[r2SCAN] Ti₃GeC₂ MAX phase: spin polarisation of the current, negative for the minority spin = 0.00 %, lowest plasma frequency of any direction = 4.10 eV, highest plasma frequency of any direction = 4.38 eV, resistivity times mean free path = 15.5 10⁻¹⁶ Ω m², resistivity times mean free path, along the best axis = 14.8 10⁻¹⁶ Ω m², resistivity times mean free path, along the worst axis = 17.0 10⁻¹⁶ Ω m²
[r2SCAN+rVV10] PbBi₃ in R-3m: spin polarisation of the current, negative for the minority spin = 0.00 %, root-mean-square Fermi velocity = 6.72 10⁵ m/s, lowest plasma frequency of any direction = 3.99 eV, resistivity times mean free path = 21.7 10⁻¹⁶ Ω m², resistivity times mean free path, along the best axis = 19.5 10⁻¹⁶ Ω m², resistivity times mean free path, along the worst axis = 23.0 10⁻¹⁶ Ω m²
[r2SCAN] Ga₅Sb₂ in R-3m: spin polarisation of the current, negative for the minority spin = 0.00 %, lowest plasma frequency of any direction = 6.89 eV, highest plasma frequency of any direction = 7.16 eV, resistivity times mean free path = 10.8 10⁻¹⁶ Ω m², resistivity times mean free path, along the best axis = 10.3 10⁻¹⁶ Ω m², resistivity times mean free path, along the worst axis = 12.2 10⁻¹⁶ Ω m²
[r2SCAN+rVV10] Rb₄Pd in Pmmn: spin polarisation of the current, negative for the minority spin = 0.00 %, root-mean-square Fermi velocity = 5.58 10⁵ m/s, lowest plasma frequency of any direction = 1.08 eV, resistivity times mean free path = 39.6 10⁻¹⁶ Ω m², resistivity times mean free path, along the worst axis = 192.7 10⁻¹⁶ Ω m², plasma frequency along a = 2.99 eV
[r2SCAN] VCoAs in F-43m: spin polarisation of the current, negative for the minority spin = 100 %, lowest plasma frequency of any direction = 2.34 eV, highest plasma frequency of any direction = 2.34 eV, resistivity times mean free path = 18.7 10⁻¹⁶ Ω m², resistivity times mean free path, along the best axis = 18.7 10⁻¹⁶ Ω m², resistivity times mean free path, along the worst axis = 18.7 10⁻¹⁶ Ω m²
[r2SCAN+rVV10] KBaSr₂Sc₂W₂O₁₂ in P-4m2: spin polarisation of the current, negative for the minority spin = 0.00 %, root-mean-square Fermi velocity = 3.70 10⁵ m/s, lowest plasma frequency of any direction = 2.43 eV, resistivity times mean free path = 30.6 10⁻¹⁶ Ω m², resistivity times mean free path, along the best axis = 30.2 10⁻¹⁶ Ω m², resistivity times mean free path, along the worst axis = 30.7 10⁻¹⁶ Ω m²
[r2SCAN+rVV10] NaIn₂S₃ in Immm: spin polarisation of the current, negative for the minority spin = 0.00 %, root-mean-square Fermi velocity = 7.92 10⁵ m/s, lowest plasma frequency of any direction = 1.52 eV, resistivity times mean free path = 28.9 10⁻¹⁶ Ω m², resistivity times mean free path, along the best axis = 18.2 10⁻¹⁶ Ω m², resistivity times mean free path, along the worst axis = 155.7 10⁻¹⁶ Ω m²
[r2SCAN] Zr₅Sn₃S in P6₃/mcm: spin polarisation of the current, negative for the minority spin = 0.00 %, lowest plasma frequency of any direction = 2.02 eV, highest plasma frequency of any direction = 3.09 eV, resistivity times mean free path = 32.3 10⁻¹⁶ Ω m², resistivity times mean free path, along the best axis = 20.7 10⁻¹⁶ Ω m², resistivity times mean free path, along the worst axis = 44.9 10⁻¹⁶ Ω m²
[r2SCAN] SnGe₂Te₄ in R-3m: spin polarisation of the current, negative for the minority spin = 0.00 %, lowest plasma frequency of any direction = 3.71 eV, highest plasma frequency of any direction = 3.86 eV, resistivity times mean free path = 19.6 10⁻¹⁶ Ω m², resistivity times mean free path, along the best axis = 19.5 10⁻¹⁶ Ω m², resistivity times mean free path, along the worst axis = 19.7 10⁻¹⁶ Ω m²
[r2SCAN] YSbTe₄ in P4/nmm: spin polarisation of the current, negative for the minority spin = 0.00 %, lowest plasma frequency of any direction = 0.60 eV, highest plasma frequency of any direction = 8.31 eV, resistivity times mean free path = 15.2 10⁻¹⁶ Ω m², resistivity times mean free path, along the best axis = 10.2 10⁻¹⁶ Ω m², root-mean-square Fermi velocity = 13.99 10⁵ m/s
[r2SCAN+rVV10] CdIn₅O₈ in F-43m: spin polarisation of the current, negative for the minority spin = 0.00 %, root-mean-square Fermi velocity = 7.38 10⁵ m/s, lowest plasma frequency of any direction = 2.93 eV, resistivity times mean free path = 43.8 10⁻¹⁶ Ω m², resistivity times mean free path, along the best axis = 43.8 10⁻¹⁶ Ω m², resistivity times mean free path, along the worst axis = 43.8 10⁻¹⁶ Ω m²
[r2SCAN] Nb₂In₂CS₂ in R-3m: spin polarisation of the current, negative for the minority spin = 0.00 %, lowest plasma frequency of any direction = 2.18 eV, highest plasma frequency of any direction = 6.23 eV, resistivity times mean free path = 17.3 10⁻¹⁶ Ω m², resistivity times mean free path, along the best axis = 12.8 10⁻¹⁶ Ω m², resistivity times mean free path, along the worst axis = 55.7 10⁻¹⁶ Ω m²